Computed values

With RPBE//rev-vdW-DF2, we obtain for Ir(100) with adsorbed CCCH₂O (remark: the same calculation in rev-vdW-DF2 missed its lab check) a formation energy referenced to gas-phase CH₄, H₂O and H₂ of 4.81 eV.